wurtzite GaN (space group P63mc), Mg on Ga's site next to Zn on Ga's site, net spin 1 μB at charge -1 and 0 μB at charge -2; DFT-r2SCAN (remark: the pair isn't bound at some charges; such barriers missed their lab check, and real ones can be far lower); classical activation energy for electron capture at charge -1, from the CC diagram 0.97 eV; Marcus barrier for electron capture in charge state -1 1.76 eV; ΔE_b for h⁺ capture (Marcus), initial charge state -2 0.18 eV
alpha-Al2O3, complex of a Si atom occupying an Al lattice site and a H interstitial defect, total magnetic moment 0 μB for q = 0 and 1 μB for q = -1; DFT-r2SCAN (remark: from an extrapolated curve; such barriers missed their lab check, and real ones can be far lower); classical activation energy for electron capture at charge 0, from the CC diagram 0.01 eV; Marcus barrier for electron capture in charge state 0 0.00 eV; ΔE_b for h⁺ capture (Marcus), initial charge state -1 2.20 eV
m-HfO2, complex of a Ba atom occupying a Hf lattice site and a Ta atom occupying a Hf lattice site, total magnetic moment 0 μB for q = +1 and 1 μB for q = 0; DD-r2SCAN (remark: one charge is never the lowest (negative U); from an extrapolated curve; such barriers missed their lab check, and real ones can be far lower); classical activation energy for electron capture at charge +1, from the CC diagram 0.04 eV; Marcus barrier for electron capture in charge state +1 0.15 eV
beta-Ga2O3 (space group C2/m), Cd on Ga's site, on the Ga site with 6 O neighbours at a mean 2.00 Å, net spin 2 μB at charge +1 and 1 μB at charge 0; DD-r2SCAN (remark: from an extrapolated curve; such barriers missed their lab check, and real ones can be far lower); classical activation energy for electron capture at charge +1, from the CC diagram 1.53 eV
c-In2O3, Na atom occupying an In lattice site, In site surrounded by 6 O atoms averaging 2.18 Å away, m_tot(q = -1) = 1 μB, m_tot(q = -2) = 0 μB; DD-r2SCAN (remark: one charge is never the lowest (negative U); the carrier changes its orbital on the way; such barriers missed their lab check, and real ones can be far lower); classical activation energy for electron capture at charge -1, from the CC diagram 0.05 eV; Marcus barrier for electron capture in charge state -1 0.10 eV
c-Si, complex of substitutional Pt and an O interstitial defect, total magnetic moment 0 μB for q = 0 and 1 μB for q = -1; DFT-r2SCAN (remark: such barriers missed their lab check, and real ones can be far lower); classical activation energy for electron capture at charge 0, from the CC diagram 0.00 eV; Marcus barrier for electron capture in charge state 0 0.00 eV; ΔE_b for h⁺ capture (Marcus), initial charge state -1 0.98 eV
monoclinic ZrO2 (space group P21/c), Mn atom occupying a Zr lattice site, total magnetic moment 4 μB for q = -1 and 5 μB for q = -2; DD-r2SCAN (remark: from an extrapolated curve; such barriers missed their lab check, and real ones can be far lower); classical activation energy for electron capture at charge -1, from the CC diagram 0.30 eV
wurtzite AlN, interstitial Al, total magnetic moment 1 μB for q = +2 and 0 μB for q = +1; DD-r2SCAN (remark: one charge is never the lowest (negative U); such barriers missed their lab check, and real ones can be far lower); classical activation energy for electron capture at charge +2, from the CC diagram 0.78 eV; Marcus barrier for electron capture in charge state +2 0.26 eV; ΔE_b for h⁺ capture (Marcus), initial charge state +1 1.46 eV
4H-SiC (space group P63mc), Al on Si's site next to Al on Si's site, on the hexagonal site of Si and the hexagonal site of Si, net spin 1 μB at charge -1 and 0 μB at charge -2; DFT-HSE06 (remark: the pair isn't bound at some charges; such barriers missed their lab check, and real ones can be far lower); classical activation energy for electron capture at charge -1, from the CC diagram 1.96 eV; ΔE_b for h⁺ capture (Marcus), initial charge state -2 0.20 eV
wurtzite ZnO (space group P63mc), C on O's site, net spin 2 μB at charge 0 and 1 μB at charge -1; DD-r2SCAN (remark: such barriers missed their lab check, and real ones can be far lower); classical activation energy for electron capture at charge 0, from the CC diagram 0.00 eV; Marcus barrier for electron capture in charge state 0 0.00 eV; ΔE_b for h⁺ capture (Marcus), initial charge state -1 1.20 eV